First-principles data

Calculations on Mg6Al7 (space group R-3m) with r²SCAN yield a T$_c$ (μ* = 0.10) of 0.75 K and a T$_c$ (μ* = 0.16) of 0.00 K.